half-Heusler HfIrSb was studied in HSE06, where its calculated minimum direct band gap equals 1.66 eV. As measured, CuAlSe2 (I-42d) has a band gap of 2.65 eV (chalcopyrite, 110 K, direct) and a density of 4.7 g/cm³ (chalcopyrite). Within HSE06, chalcopyrite CuAlSe2 in I-42d is found to have a calculated minimum direct band gap of 2.28 eV, a ρ$_{calc}$ of 4.70 g/cm3 and an energy above the convex hull of competing phases of -77 meV per atom. Within r²SCAN+rVV10, CsCu2IBr2 in Cmcm is found to have a calculated minimum direct band gap of 2.26 eV. CuF$_6$NaRb$_2$ in Fm$\bar{3}$m, No. 225 was studied in r2SCAN, where its calculated minimum direct band gap equals 2.15 eV. Within HSE06, Hg4OF2 in Fdd2 is found to have a calculated minimum direct band gap of 2.03 eV. Within HSE06, RbPt2Br5 in C2/c is found to have a calculated minimum direct band gap of 2.22 eV. Within HSE06, AgCsF$_2$ in P3$_1$21, No. 152 is found to have a calculated minimum direct band gap of 3.59 eV. cubic Br$_3$GeRb was studied in HSE06, where its calculated minimum direct band gap equals 0.74 eV. As$_4$In$_5$Sb in Imm2, No. 44 was studied in HSE06, where its calculated minimum direct band gap equals 0.07 eV. Within r²SCAN+U, FeMgO$_3$ in R3, No. 146 is found to have a calculated minimum direct band gap of 0.47 eV. Within HSE06, SbSe$_6$Y$_3$ in P2$_1$/m, No. 11 is found to have a calculated minimum direct band gap of 1.93 eV. Be$_3$Se$_4$Zn in I$\bar{4}$2m, No. 121 was studied in HSE06, where its calculated minimum direct band gap equals 3.52 eV. Within HSE06, Li$_3$N$_4$PZn$_2$ in I$\bar{4}$2m, No. 121 is found to have a calculated minimum direct band gap of 4.39 eV. Bi$_2$O$_6$Sr in P$\bar{3}$1m, No. 162 was studied in HSE06, where its calculated minimum direct band gap equals 2.91 eV. MgPt3O6 in Cmmm was studied in HSE06, where its calculated minimum direct band gap equals 1.37 eV. Within HSE06, Cs2PdH2 in I4/mmm is found to have a calculated minimum direct band gap of 2.09 eV. Within r2SCAN, orthorhombic SiSr$_2$ is found to have a calculated minimum direct band gap of 0.62 eV. In the lab, O3TiZn (R-3) shows a band gap of 3.1 eV. Within HSE06, LiNbO3-type O$_3$TiZn is found to have a calculated minimum direct band gap of 4.64 eV. Within r²SCANh, Rb4BiO3I in P3m1 is found to have a calculated minimum direct band gap of 3.85 eV, a ρ$_{calc}$ of 4.29 g/cm3 and an energy above the convex hull of competing phases of 32 meV per atom. SrSn2As2 in R-3m was studied in HSE06, where its calculated minimum direct band gap equals 0.05 eV and its ρ$_{calc}$ equals 5.64 g/cm3. Within r2SCAN, KBe4SbO7 in P63mc is found to have a calculated minimum direct band gap of 3.96 eV. NaNbS$_2$ in P6$_3$/mmc, No. 194 was studied in HSE06, where its calculated minimum direct band gap equals 1.72 eV. Within PBE0, AlF$_6$Li$_3$ in Fm$\bar{3}$m, No. 225 is found to have a calculated minimum direct band gap of 9.64 eV, a ρ$_{calc}$ of 2.63 g/cm3 and an energy above the convex hull of competing phases of 180 meV per atom. AcLuS$_3$ in Cmcm, No. 63 was studied in HSE06, where its calculated minimum direct band gap equals 2.26 eV.